DFT results

[PBEsol+D3(BJ)] MgGa2Se4 (P-42m): lowest zone-centre optic mode frequency (negative when imaginary) = 70.73 cm^-1
[SevenNet-0 (machine-learned potential)] Ga3AlSe4 (C2): lowest zone-centre optic mode frequency (negative when imaginary) = -86.74 cm^-1